| formula | symmetry | system | theory | volume per atom [Å3/atom] |
|---|---|---|---|---|
| rhombohedral V9Cr3Cu3Ga4SiC4 | #146 | NM calculation | DFT-r2SCAN | 11.4 |